Q: What does r²SCAN+rVV10 give for the band of the C-C stretch of CH bonded to two C and Ru (mixed with the bend of CH bonded to two C and Ru; C-C stretch of CH2 bonded to two C; the higher in wavenumber of 2 such; one mode per cell) at the reacting site before the step O-Ru(EtCp)* + N2H4 → O-Ru(NHNH2)* + EtCpH (earlier: Ru(EtCp)(dmpd) binds at O-H and loses dmpd as Hdmpd; dmpd = 2,4-dimethylpentadienyl) on α-cristobalite SiO2(101) with a single-silanol density of 4.9 nm⁻² (1.6 nm² cell) (remark: not checked against measurements)?
A: The infrared intensity per cell for polarization perpendicular to the surface is 0.9 km/mol.